Computed values

When the etch step (*N)2(*NH)SiH + HF(g) + H2O(g) → (*N)(*NH)SiHF + *NH + H2O(g) (HF breaking the Si-N back bond (to *N), with H2O as the proton's relay) on Si-H/NH-terminated β-Si3N4(0001) at 6.0 and 6.0 nm⁻² respectively (1.50 nm² slab model) is calculated with HSE06-D3(BJ)//r2SCAN+rVV10 with a ωB97M-V cluster correction (remark: not checked against measurements; a better way to the gas may need less), the energy required to desorb the volatile reaction product is 0.31 eV.
We ran r2SCAN+rVV10 on the etch step (*O)2SiF2 + HCl(g) + NH3(g) → (*O)SiClF2 + *OH + NH3(g) (HCl breaking the Si-O back bond, with NH3 as the proton's relay) on α-quartz SiO2(0001) with 9.7 geminal silanols per nm² (1.44 nm² cell) (remark: not checked against measurements; a better way to the gas may need less) and found that its energy required to desorb the volatile reaction product is 0.63 eV.